Q: What does PBEsol on HSE06 geometries give for a Sn–C defect pair (Sn$_{Si}$–C$_{i}$) in Si (charge -1, spin 1/2, about Cs symmetry, nucleus: Si with 1 C at 1.79 Å, 2 Si at 2.31 Å and 1 Sn at 2.62 Å, 2.67 Å from the atom with the most spin) (remark: probably depends on the cell's size; the isotropic part lacks core polarization)?
A: The ²⁹Si isotropic hyperfine coupling constant is -37.6 MHz and the anisotropic HF interaction constant b for ²⁹Si (defined by A∥ = a + 2b) is -1.31 MHz.